Relaxed structures from a DFT study of La on Zr's site next to interstitial F in ZrO2 (P21/c)

They can include metastable forms and reference structures, such as a clean host or a free molecule. Learned potentials proposed many of the starting structures, and made any amorphous part.

A periodic cell (FLaO96Zr47, charge -2), relaxed in HSE06:
145
Lattice="-4.2653 -10.3944 -5.2491 4.2653 -10.3944 5.2491 -11.1837 5.1972 5.2491" pbc="T T T"
La -3.222 -10.295 -3.78
O -5.008 -9.016 -2.663
O -4.437 -6.524 -2.517
O -4.632 -11.839 -2.45
O -2.608 -14.679 -1.846
O -7.794 -9.529 -1.821
O -2.609 -4.291 -1.838
O -2.497 -9.462 -1.705
Zr -6.066 -10.61 -1.518
Zr -6.036 -5.446 -1.532
Zr -3.767 -13.189 -1.095
Zr -8.98 -8.011 -1.096
Zr -3.802 -8.049 -1.098
O -12.329 -7.126 -0.961
O -2.128 -17.266 -0.781
O -7.265 -12.109 -0.784
O -7.228 -6.934 -0.805
O -2.105 -6.886 -0.778
O -2.227 -11.956 -0.498
O -0.301 -19.473 -0.236
O -10.444 -3.868 -0.154
O -5.356 -14.307 -0.141
O -0.245 -14.297 -0.128
O -10.515 -9.169 -0.116
O -5.373 -9.142 -0.089
O -0.21 -9.147 -0.073
O -5.39 -3.951 -0.112
O -0.263 -3.999 -0.136
O -9.98 -6.506 0.102
O -4.912 -6.471 0.117
O -4.941 -11.65 0.151
F -12.084 -5.393 0.626
O -3.036 -13.932 0.81
O -8.192 -8.69 0.796
O -3.057 -8.684 0.838
O -8.183 -3.497 0.804
O -3.071 -3.516 0.789
Zr -1.315 -17.994 1.102
Zr -6.487 -12.771 1.103
Zr -11.687 -7.556 1.087
Zr -6.494 -7.582 1.089
Zr -1.343 -7.586 1.107
Zr -11.629 -2.359 1.072
Zr -6.492 -2.394 1.11
Zr -1.386 -2.414 1.089
Zr -1.365 -12.77 1.169
Zr -4.253 -15.383 1.538
Zr 0.906 -15.363 1.518
Zr -9.403 -10.169 1.514
Zr -4.25 -10.182 1.545
Zr 0.89 -10.164 1.54
Zr -9.43 -4.981 1.513
Zr -4.26 -5.002 1.532
Zr 0.891 -4.989 1.5
Zr -4.257 0.223 1.536
O -2.537 -16.514 1.846
O -7.671 -11.258 1.804
O -7.679 -6.079 1.816
O -2.547 -6.101 1.844
O -7.672 -0.886 1.809
O -2.569 -0.894 1.816
O -2.584 -11.317 1.956
O -12.982 -6.747 2.374
O -5.816 -14.262 2.497
O -0.672 -14.277 2.523
O -5.81 -9.051 2.508
O -0.693 -9.068 2.525
O -10.959 -9.042 2.492
O -10.978 -3.85 2.513
O -5.811 -3.875 2.509
O -0.678 -3.921 2.466
O -5.846 1.338 2.512
O -10.516 -11.701 2.736
O -5.359 -11.727 2.747
O -0.217 -6.552 2.748
O -5.358 -6.533 2.74
O -10.512 -1.339 2.738
O -5.369 -16.925 2.751
O -0.228 -11.73 2.762
O -10.463 -6.489 2.751
O -5.369 -1.347 2.755
O -3.472 -14.707 3.418
O -8.639 -9.494 3.412
O 1.641 -9.49 3.403
O -8.641 -4.303 3.405
O -3.488 -4.308 3.422
O -8.687 0.779 3.408
O -8.695 -14.733 3.475
O -3.507 -9.499 3.467
Zr -12.098 -10.597 3.723
Zr -6.914 -10.595 3.708
Zr -6.94 -5.409 3.705
Zr -1.767 -5.404 3.72
Zr -12.094 -0.236 3.714
Zr -6.94 -0.23 3.725
Zr -6.978 -15.822 3.801
Zr -1.789 -10.607 3.766
Zr -12.079 -5.511 3.811
Zr -9.845 -13.157 4.136
Zr -4.666 -13.212 4.135
Zr -9.84 -8.017 4.133
Zr -9.858 -2.834 4.144
Zr -9.859 2.325 4.094
Zr 0.437 -13.221 4.154
Zr -4.687 -7.997 4.159
Zr 0.457 -8.009 4.168
Zr -4.691 -2.82 4.158
O -8.075 -12.096 4.368
O -8.131 -6.897 4.446
O -8.127 -1.736 4.444
O -2.971 -12.105 4.487
O 2.076 -12.066 4.461
O -2.982 -6.89 4.471
O -6.266 -9.108 5.121
O -6.26 -3.938 5.114
O -1.12 -9.113 5.154
O -11.048 3.766 5.213
O -10.979 -11.609 5.345
O -0.663 -11.657 5.385
O -5.781 -11.626 5.352
O -10.962 -6.485 5.392
O -0.661 -6.451 5.376
O -5.802 -6.449 5.351
O -10.943 -1.302 5.37
O -5.807 -1.281 5.374
O -9.156 -13.547 6.044
O -9.093 -8.667 6.027
O 1.215 -8.689 6.048
O -9.071 -3.515 6.033
O -9.087 1.63 5.957
O -3.955 -8.652 6.076
O -3.945 -3.478 6.064
Zr -7.37 -7.572 6.327
Zr -7.38 -2.385 6.34
Zr -2.238 -7.551 6.377
Zr -5.129 -10.187 6.763
Zr -5.14 -4.979 6.774
O -8.52 -11.188 7.038
O -8.592 -6.098 7.076
O -3.412 -6.039 7.086
O -8.585 -0.912 7.09
O -6.706 -9.051 7.733
O -6.702 -3.856 7.711
O -6.243 -6.529 7.941
Zr -7.832 -5.43 8.948

A periodic cell (FLaO96Zr47, charge -2), relaxed in DD-r2SCAN (20.6% exact exchange):
145
Lattice="-4.2734 -10.3983 -5.2344 4.2734 -10.3983 5.2344 -11.1317 5.1992 5.2344" pbc="T T T"
La -3.221 -10.301 -3.777
O -5.011 -9.015 -2.655
O -4.427 -6.528 -2.519
O -4.626 -11.843 -2.449
O -2.615 -14.696 -1.831
O -7.795 -9.556 -1.797
O -2.622 -4.316 -1.817
O -2.511 -9.482 -1.687
Zr -6.052 -10.608 -1.516
Zr -6.024 -5.442 -1.529
Zr -3.752 -13.181 -1.097
Zr -8.957 -8.008 -1.096
Zr -3.797 -8.044 -1.099
O -12.285 -7.133 -0.974
O -2.112 -17.287 -0.799
O -7.232 -12.135 -0.803
O -7.194 -6.959 -0.824
O -2.086 -6.908 -0.797
O -2.214 -11.961 -0.493
O -0.308 -19.478 -0.231
O -10.419 -3.869 -0.151
O -5.344 -14.309 -0.14
O -0.253 -14.301 -0.123
O -10.492 -9.172 -0.112
O -0.218 -9.151 -0.071
O -5.364 -9.145 -0.087
O -5.383 -3.954 -0.107
O -0.269 -3.998 -0.135
O -4.919 -11.649 0.142
O -9.944 -6.503 0.092
O -4.89 -6.47 0.109
F -12.04 -5.402 0.631
O -3.037 -13.915 0.826
O -8.183 -8.668 0.814
O -8.176 -3.469 0.826
O -3.077 -3.492 0.805
O -3.06 -8.664 0.853
Zr -1.305 -18.003 1.096
Zr -6.461 -12.78 1.097
Zr -11.647 -7.565 1.082
Zr -6.469 -7.589 1.085
Zr -1.333 -7.591 1.101
Zr -11.589 -2.367 1.065
Zr -6.467 -2.399 1.106
Zr -1.374 -2.417 1.084
Zr -1.352 -12.776 1.169
Zr -4.235 -15.392 1.53
Zr 0.909 -15.374 1.51
Zr -9.37 -10.179 1.507
Zr -4.231 -10.19 1.538
Zr 0.892 -10.171 1.534
Zr -9.398 -4.987 1.504
Zr -4.242 -5.007 1.525
Zr 0.895 -4.993 1.491
Zr -4.239 0.22 1.529
O -2.508 -16.498 1.822
O -7.624 -11.237 1.776
O -7.634 -6.055 1.788
O -2.516 -6.079 1.817
O -7.622 -0.855 1.776
O -2.537 -0.869 1.788
O -2.553 -11.297 1.94
O -12.943 -6.764 2.373
O -5.798 -14.266 2.494
O -0.666 -14.281 2.521
O -5.79 -9.053 2.504
O -0.688 -9.067 2.523
O -10.922 -9.045 2.488
O -10.95 -3.855 2.508
O -5.791 -3.873 2.506
O -0.67 -3.919 2.46
O -5.825 1.342 2.509
O -5.336 -16.933 2.735
O -10.468 -11.709 2.719
O -5.325 -11.735 2.73
O -0.207 -11.734 2.747
O -0.197 -6.553 2.731
O -10.421 -6.496 2.732
O -5.327 -6.537 2.724
O -10.463 -1.344 2.718
O -5.336 -1.348 2.74
O -3.467 -14.735 3.429
O -8.62 -9.526 3.424
O 1.636 -9.512 3.41
O -8.623 -4.331 3.415
O -3.481 -4.331 3.431
O -8.663 0.76 3.41
O -8.676 -14.763 3.485
O -3.503 -9.527 3.48
Zr -12.046 -10.594 3.708
Zr -6.879 -10.595 3.695
Zr -6.905 -5.405 3.693
Zr -1.745 -5.398 3.708
Zr -12.041 -0.229 3.698
Zr -6.904 -0.222 3.712
Zr -6.939 -15.819 3.785
Zr -1.769 -10.604 3.758
Zr -12.027 -5.507 3.798
Zr -9.801 -13.158 4.12
Zr -4.638 -13.209 4.121
Zr 0.45 -13.222 4.141
Zr -9.797 -8.016 4.12
Zr -4.658 -7.993 4.145
Zr -9.815 -2.83 4.128
Zr -4.663 -2.814 4.145
Zr -9.812 2.332 4.077
Zr 0.47 -8.004 4.154
O -8.015 -12.132 4.329
O 2.103 -12.092 4.425
O -8.072 -6.925 4.408
O -2.939 -6.915 4.437
O -8.07 -1.759 4.406
O -2.923 -12.137 4.452
O -6.235 -9.114 5.11
O -1.103 -9.115 5.145
O -6.23 -3.941 5.104
O -10.99 3.769 5.192
O -10.919 -11.609 5.319
O -5.736 -11.628 5.327
O -5.76 -6.447 5.327
O -10.884 -1.298 5.344
O -5.763 -1.277 5.35
O -0.632 -11.657 5.363
O -10.899 -6.485 5.368
O -0.632 -6.448 5.353
O -9.045 1.641 5.941
O -9.116 -13.537 6.04
O 1.219 -8.667 6.047
O -9.061 -8.645 6.028
O -9.039 -3.491 6.032
O -3.94 -8.627 6.079
O -3.928 -3.453 6.066
Zr -7.324 -7.579 6.307
Zr -7.333 -2.39 6.319
Zr -2.206 -7.557 6.357
Zr -5.088 -10.194 6.738
Zr -5.1 -4.985 6.752
O -8.449 -11.17 6.993
O -8.522 -6.075 7.033
O -3.358 -6.016 7.045
O -8.517 -0.892 7.05
O -6.663 -9.053 7.714
O -6.66 -3.855 7.694
O -6.189 -6.533 7.91
Zr -7.773 -5.425 8.921

A periodic cell (FLaO96Zr47, charge -2), relaxed in r2SCAN:
145
Lattice="-4.2817 -10.4501 -5.2588 4.2817 -10.4501 5.2588 -11.1779 5.2251 5.2588" pbc="T T T"
La -3.231 -10.35 -3.791
O -5.028 -9.06 -2.668
O -4.636 -11.902 -2.459
O -4.436 -6.561 -2.529
O -2.621 -14.769 -1.836
O -7.82 -9.606 -1.801
O -2.629 -4.34 -1.821
O -2.518 -9.531 -1.692
Zr -6.071 -10.664 -1.519
Zr -6.041 -5.475 -1.535
Zr -3.767 -13.253 -1.103
Zr -8.991 -8.052 -1.103
Zr -3.811 -8.089 -1.105
O -12.325 -7.173 -0.987
O -2.117 -17.376 -0.808
O -7.256 -12.198 -0.811
O -7.218 -6.998 -0.832
O -2.092 -6.945 -0.805
O -2.221 -12.025 -0.5
O -0.311 -19.578 -0.232
O -10.459 -3.889 -0.153
O -5.366 -14.381 -0.142
O -0.256 -14.372 -0.125
O -10.532 -9.218 -0.115
O -5.387 -9.19 -0.088
O -0.222 -9.196 -0.073
O -5.405 -3.975 -0.108
O -0.274 -4.018 -0.136
O -4.934 -11.706 0.145
O -9.976 -6.535 0.094
O -4.904 -6.502 0.11
F -12.09 -5.431 0.628
O -3.05 -13.981 0.836
O -8.213 -8.708 0.822
O -8.207 -3.483 0.835
O -3.089 -3.507 0.814
O -13.437 -3.156 0.812
O -3.072 -8.705 0.861
Zr -1.308 -18.089 1.104
Zr -6.485 -12.839 1.104
Zr -11.689 -7.598 1.087
Zr -6.493 -7.622 1.092
Zr -1.337 -7.625 1.109
Zr -11.63 -2.375 1.072
Zr -6.49 -2.406 1.113
Zr -1.379 -2.426 1.091
Zr -1.356 -12.834 1.177
Zr -4.254 -15.464 1.535
Zr 0.909 -15.445 1.515
Zr -9.407 -10.225 1.512
Zr -4.25 -10.235 1.545
Zr 0.892 -10.216 1.54
Zr -9.435 -5.008 1.509
Zr -4.262 -5.028 1.53
Zr 0.894 -5.014 1.495
Zr -4.258 0.226 1.534
O -2.519 -16.578 1.826
O -7.653 -11.291 1.781
O -7.663 -6.082 1.792
O -2.527 -6.106 1.821
O -7.651 -0.856 1.779
O -2.546 -0.869 1.791
O -2.563 -11.348 1.943
O -12.994 -6.796 2.381
O -0.676 -14.352 2.532
O -5.825 -14.337 2.504
O -10.967 -9.089 2.498
O -5.818 -9.097 2.515
O -0.697 -9.111 2.534
O -10.996 -3.874 2.518
O -5.819 -3.892 2.517
O -0.678 -3.936 2.471
O -5.852 1.349 2.52
O -5.355 -17.017 2.748
O -10.505 -11.768 2.733
O -5.344 -11.794 2.745
O -5.346 -6.57 2.737
O -0.198 -6.586 2.745
O -10.459 -6.528 2.745
O -10.501 -1.352 2.732
O -0.207 -11.793 2.762
O -5.355 -1.355 2.753
O -8.655 -9.577 3.445
O 1.637 -9.563 3.432
O -8.659 -4.355 3.435
O -8.699 0.76 3.43
O -8.709 -14.836 3.5
O -3.485 -14.813 3.45
O -3.52 -9.577 3.502
O -3.497 -4.356 3.452
Zr -12.091 -10.651 3.727
Zr -6.906 -10.652 3.715
Zr -6.933 -5.436 3.712
Zr -1.754 -5.429 3.727
Zr -12.087 -0.235 3.718
Zr -6.932 -0.228 3.731
Zr -6.967 -15.901 3.802
Zr -1.777 -10.661 3.777
Zr -12.071 -5.54 3.818
Zr -4.661 -13.28 4.137
Zr -9.842 -13.229 4.138
Zr -9.838 -8.06 4.136
Zr -9.858 -2.848 4.145
Zr -9.853 2.341 4.094
Zr 0.445 -13.292 4.158
Zr -4.683 -8.038 4.162
Zr 0.465 -8.048 4.171
Zr -4.687 -2.833 4.161
O -8.051 -12.195 4.347
O 2.106 -12.155 4.44
O -8.107 -6.962 4.424
O -8.104 -1.771 4.422
O -2.938 -12.201 4.468
O -2.955 -6.952 4.452
O -6.268 -9.159 5.133
O -6.262 -3.961 5.127
O -1.117 -9.16 5.168
O -11.031 3.789 5.219
O -10.96 -11.667 5.346
O -5.76 -11.686 5.353
O -0.637 -11.714 5.39
O -10.941 -6.516 5.395
O -5.783 -6.479 5.353
O -0.638 -6.479 5.378
O -10.925 -1.303 5.371
O -5.787 -1.283 5.376
O -9.083 1.651 5.971
O -9.101 -8.684 6.061
O -3.962 -8.667 6.111
O 1.216 -8.707 6.08
O -9.079 -3.504 6.065
O -3.949 -3.468 6.097
Zr -7.356 -7.612 6.339
Zr -2.221 -7.591 6.389
Zr -7.365 -2.397 6.351
Zr -5.117 -10.24 6.768
Zr -5.129 -5.004 6.78
O -8.489 -11.224 7.022
O -8.561 -6.101 7.061
O -3.38 -6.044 7.072
O -8.556 -0.893 7.078
O -6.7 -9.096 7.749
O -6.697 -3.873 7.729
O -6.217 -6.565 7.949
Zr -7.81 -5.456 8.965
